Formula  System  Method  Remark  Result
gaseous Ti(SiH3)4  name: tetrakis(silyl)titanium  ωB97M-V//ωB97X-D3(BJ)  -  cation relaxation energy (E_rearranged − E_neutral geometry) -4.06 eV; ΔE for anion relaxation from the neutral equilibrium structure -0.37 eV
freestanding Hf0.5Zr0.5O2 membrane with (101) faces and 6 cation layers, derived from the tetragonal P42/nmc polymorph  indexed on a 3.6 × 3.6 × 5.2 Å cell, Hf and Zr in alternate planes, bare, doped with 2 La for Hf and 1 O vacancy per 45 Å² cell, dopants in the outermost cation layer  r²SCAN+rVV10  not checked against measurements; the doped film is only metastable; the k-mesh can miss a band edge  ionization energy of the surface near the dopants 6.69 eV; ionization potential on the side away from the dopants 7.15 eV; electron affinity Eea of the film face nearer the dopant atoms 2.35 eV; χ (surface far from the dopants) 2.81 eV; calculated band gap (counting any surface states) 4.3 eV
V_O filled by one H in amorphous Ga-Zn-O, Ga:Zn = 1:1  mean over the 4 sites having 2 Ga and 2 Zn as neighbours  HSE06 hybrid DFT  a learned potential made the glass; not checked against measurements  smallest single-jump barrier for metal-bonded H to form a hydroxyl group, charge state +1 1.63 eV; lowest single-jump barrier, M–H → M′–H, charge +1 1.80 eV
the gas-phase dissociative electron attachment e⁻ + TeH(OMe) → TeH⁻ + OCH3  -  r²SCAN-D4//ωB97X-D3(BJ)  not checked against measurements  thermochemical onset at 0 K -0.18 eV